Calculations on bis(ethylcyclopentadienyl)ruthenium adsorbed on a full inhibitor layer of acetic acid (bound by AcOH → C2H3O2* + ½ H2; 5.6 per nm²), less one molecule per cell, on clean (100)-oriented TiN surface (1.78 nm² supercell) with r2SCAN+rVV10 (remark: its electronic state is in doubt) yield a minimum interatomic distance between C of the adsorbed molecule and Ti of the substrate surface of 2.99 Å, a height of the precursor's Ru relative to the undisturbed layer's topmost non-H atom of 0.9 Å and a net Bader charge of the adsorbed molecule of 0.02 e.